Calculated properties

## MgTa2C (R3m, rhombohedral)
r²SCAN results
volume: 15.7 Å^3/atom

## LaBiO2Se (P21/m, monoclinic)
r2SCAN+D4 results
volume: 21.0 Å^3/atom